Computed values

[r²SCAN+rVV10] OH-terminated amorphous SiO2 (4.1 OH nm⁻²), Cl atom (in C2H6ClSi; bonded to Si; accepting an H bond from O) of the adsorbed product of the step O-H* + SiMe3Cl → O-SiMe2Cl* + CH4, surface concentration Γ = 0.69 nm⁻² (remark: one small patch, and a learned potential made the glass; the surface is metastable, as it has a lower form; the product may have lower forms): d_Cl-Si = 2.10 Å, accepted H-bond length (H···acceptor, O donor) = 2.23 Å, height above the topmost non-hydrogen atom of the adsorbate-free surface = -0.6 Å
[r²SCAN+rVV10] clean Si(100)-p(2×2) surface with asymmetric dimers, Cl atom (bonded to Si of the surface; one of 3 alike) of reacted PCl3 (split into P (on Si) and 3 × Cl (on Si)), surface concentration Γ = 0.85 nm⁻² (remark: other products may be lower): bond length between adsorbate Cl and surface Si = 2.07 Å, height above the topmost non-hydrogen atom of the adsorbate-free surface = 1.7 Å
[r²SCAN+rVV10] clean α-Al2O3(0001) slab, Cl atom (bonded to Si, and to Al of the surface) of intact adsorbed SiMe3Cl, surface concentration Γ = 0.73 nm⁻² (remark: at best metastable, as a reacted form is lower): d_Cl-Si = 2.17 Å, bond length between adsorbate Cl and surface Al = 2.36 Å, height above the topmost non-hydrogen atom of the adsorbate-free surface = 2.6 Å
[r²SCAN+rVV10] Ru(0001) with a quarter monolayer of atomic oxygen adsorbed at hcp hollows in a (2×2) arrangement, Cl atom (in C2H6ClSi; bonded to Si, and to Ru of the surface) of reacted SiMe2Cl2 (split into C2H6ClSi (on O and Ru) and Cl (on Ru)), surface concentration Γ = 0.99 nm⁻² (remark: other products may be lower): d_Cl-Si = 2.14 Å, bond length between adsorbate Cl and surface Ru = 2.58 Å, height above the topmost non-hydrogen atom of the adsorbate-free surface = 1.3 Å
[r²SCAN+rVV10] pristine rhodium (111) substrate, Cl atom (in Cl2Si; bonded to Si, and to Rh of the surface) of reacted SiH2Cl2 (split into Cl2Si (on Rh) and 2 × H (on Rh)), surface concentration Γ = 1.01 nm⁻² (remark: other products may be lower): d_Cl-Si = 2.16 Å, bond length between adsorbate Cl and surface Rh = 2.52 Å, height above the topmost non-hydrogen atom of the adsorbate-free surface = 2.6 Å
[r²SCAN+rVV10] bare Si0.5Ge0.5(100), with buckled dimers (p(2×2)), Cl atom (bonded to Si of the surface) of reacted MoO2Cl2 (split into ClMoO2 (on Ge and Si) and Cl (on Si)), coverage 0.82 per nm² (remark: one random arrangement of the alloy; other products may be lower): bond length between adsorbate Cl and surface Si = 2.10 Å, height above the topmost non-hydrogen atom of the adsorbate-free surface = 1.3 Å
[r²SCAN+rVV10] clean β-Si3N4(0001) surface, Cl atom (in Cl3Si; bonded to Si; one of 2 alike) of reacted SiCl4 (split into Cl3Si (on N and Si) and Cl (on Si)), surface concentration Γ = 0.67 nm⁻² (remark: the surface is metastable, as it has a lower form; other products may be lower): d_Cl-Si = 2.00 Å, height above the topmost non-hydrogen atom of the adsorbate-free surface = 1.7 Å
[r²SCAN+rVV10] clean Ge(100)-p(2×2) surface with asymmetric dimers, Cl atom (in Cl2HSi; bonded to Si; one of 2 alike) of reacted SiHCl3 (split into Cl2HSi (on Ge) and Cl (on Ge)), surface concentration Γ = 0.78 nm⁻² (remark: other products may be lower): d_Cl-Si = 2.07 Å, height above the topmost non-hydrogen atom of the adsorbate-free surface = 1.5 Å
[r²SCAN+rVV10] CoSi2(111) (bare, Si-Co-Si termination), Cl atom (bonded to Si and Co of the surface; one of 2 alike) of reacted Cl2 (split into 2 × Cl (on Co and Si)), surface concentration Γ = 0.91 nm⁻² (remark: other products may be lower): bond length between adsorbate Cl and surface Si = 2.17 Å, bond length between adsorbate Cl and surface Co = 2.39 Å, height above the topmost non-hydrogen atom of the adsorbate-free surface = 1.7 Å
[r²SCAN+rVV10] bare a-InGaZnO4, Cl atom (bonded to Si, and to Zn of the surface) of intact adsorbed Si2Cl6, surface concentration Γ = 0.86 nm⁻² (remark: one small patch, and a learned potential made the glass; at best metastable, as a reacted form is lower): d_Cl-Si = 2.19 Å, bond length between adsorbate Cl and surface Zn = 2.41 Å, height above the topmost non-hydrogen atom of the adsorbate-free surface = 0.5 Å
[r²SCAN+rVV10] pristine tungsten (110) substrate, Cl atom (in ClSi; bonded to Si) of reacted SiCl4 (split into ClSi (on W) and 3 × Cl (on W)), surface concentration Γ = 0.88 nm⁻² (remark: other products may be lower): d_Cl-Si = 2.05 Å, height above the topmost non-hydrogen atom of the adsorbate-free surface = 3.9 Å
[r²SCAN+rVV10] OH-terminated amorphous HfO2 (6.7 OH nm⁻²), Cl atom (bonded to Si, and to Hf of the surface) of intact adsorbed SiCl4, surface concentration Γ = 0.84 nm⁻² (remark: one small patch, and a learned potential made the glass; at best metastable, as a reacted form is lower): d_Cl-Si = 2.32 Å, bond length between adsorbate Cl and surface Hf = 2.67 Å, height above the topmost non-hydrogen atom of the adsorbate-free surface = -0.6 Å
[r²SCAN+rVV10] clean NiSi(010) (Pnma setting, b the shortest axis), Cl atom (bonded to Si, and to Si of the surface) of intact adsorbed SiMeCl3, surface concentration Γ = 0.89 nm⁻² (remark: the thin slab distorts; the surface is metastable, as it has a lower form; at best metastable, as a reacted form is lower): d_Cl-Si = 2.23 Å, bond length between adsorbate Cl and surface Si = 2.35 Å, height above the topmost non-hydrogen atom of the adsorbate-free surface = 2.1 Å
[r²SCAN+rVV10] ZrO2(-111) (monoclinic, clean surface), Cl atom (in Cl2HSi; bonded to Si, and to Zr of the surface; one of 2 alike) of reacted SiHCl3 (split into Cl2HSi (on O and Zr) and Cl (on Zr)), surface concentration Γ = 0.75 nm⁻² (remark: other products may be lower): d_Cl-Si = 2.09 Å, bond length between adsorbate Cl and surface Zr = 3.01 Å, height above the topmost non-hydrogen atom of the adsorbate-free surface = 2.0 Å
[r²SCAN+rVV10] hydroxylated wurtzite ZnO(0001), with 5.6 bridging OH per nm², Cl atom (in Cl3Si; bonded to Si; one of 3 alike) of reacted SiCl4 (split into Cl3Si (on O) and Cl (on Zn)), coverage 0.92 per nm² (remark: the slab has an unscreened polarization field; other products may be lower): d_Cl-Si = 2.06 Å, height above the topmost non-hydrogen atom of the adsorbate-free surface = 2.4 Å